We ran HSE06 hybrid DFT on sodium in an interstitial position in alpha-quartz SiO$_2$ (charge 0, spin 1/2, about C1 symmetry, nucleus: O with 2 Si at 1.59 to 1.69 Å, 1.69 Å from the atom with the most spin) (remark: this charge is never the stable one) and found that its site-projected net spin of p character (PAW sphere) is 0.073 electrons.
We ran HSE06 hybrid DFT on a silicon dopant on a hafnium site in polar orthorhombic HfO$_2$ in #29 (charge -1, spin 1/2, about C1 symmetry, nucleus: O with 3 Hf at 2.07 to 2.19 Å, 2.55 Å from the atom with the most spin) (remark: the electron may be partly the host's own) and found that its site-projected net spin of p character (PAW sphere) is 0.015 electrons.
When Cl on O's site next to interstitial H in alpha-Al2O3 in R-3c (charge +1, spin 1/2, about C1 symmetry, nucleus: O with 4 Al at 1.87 to 1.99 Å and 1 H at 2.00 Å, 2.0 Å from the atom with the most spin) is calculated with HSE06 hybrid DFT (remark: this charge is never the stable one), the site-projected net spin of p character (PAW sphere) is 0.048 electrons.